Formula  Symmetry  System  Theory  Result
HfSeS  P-3m1  +1.5% biaxial strain in the (0001) plane  LDA (VWN)  theoretical lowest direct band-gap energy E_dir 0.854 eV
VMoC  P3m1  (11-20) biaxial strain, ε = +0.5%  SevenNet-l3i5 (machine-learned potential)  strain energy per atom 0.614 meV/atom; average in-plane normal stress (+ tensile, − compressive) 1.613 GPa
Cs2FI  R-3m  at a pressure of 6 GPa  DFT (PBE)  unit-cell edge length a 4.307 angstrom; c-axis length 24.14 angstrom; density 5.288 g/cc; mean nearest-neighbour distance 3.064 angstrom; smallest first-neighbour distance of cesium 2.905 angstrom; maximum first-shell Cs–neighbour separation r_max 2.905 angstrom
InGaS3  C2/m  +1% biaxial strain in (001), no Poisson relaxation  DFT (PBEsol)  conduction-band effective mass 0.11 m0
Li2MgBi  P4/mmm  -  DFT (r2SCAN)  enthalpy of formation -0.39 eV per atom
InGa2As3  I-4m2  (001) biaxial strain, ε = +1.2%  DFT (PBEsol)  lowest zone-centre optic mode frequency (negative when imaginary) 54.75 1/cm
CrCoAs  P4/nmm  (001) biaxial strain, ε = +4.5%  DFT (LDA)  out-of-plane strain ε⊥ for the (001) orientation -2.874 %
GeSi5  Pmma  at a pressure of 4.5 GPa  DFT (r2SCAN)  volume 19.7 Å^3/atom